First-principles data

a-InGaZnO$_{4}$ with a surface OH coverage of 6.9 per nm², reaction O-H* + HfCl4 → O-HfCl3* + HCl, surface cell area 1.16 nm², p = 10 Pa
functional: transition-state theory on rev-vdW-DF2//r2SCAN+rVV10
remark: this method missed its lab check on sticking probabilities; one patch of a glass that a learned potential made; the slab has a lower form
log10(k$_{rev}$/s⁻¹) at 250 °C: 10.6
base-10 logarithm of the reactive sticking coefficient, 250 °C: 0.0

low quartz (silica), lithium replacing silicon (Li$_\text{Si}$)
functional: G0W0@r2SCAN + r2SCAN relaxation energies
remark: not converged with the cell's size; the host's gap may be too narrow; the carriers probably lie mostly on the host's atoms; not checked against measurements
triple donor level (2+/3+) above E$_{v}$: 2.42 eV

gas-phase reaction between SiH$_{3}$N(CH$_{3}$)$_{2}$ and atomic H yielding SiH$_{3}$N(CH$_{2}$)(CH$_{3}$) and H$_{2}$ by abstraction
functional: r2SCAN-D4//ωB97X-D3(BJ)
ΔH$_{r}$(T = 298 K): -63.9 kJ mol⁻¹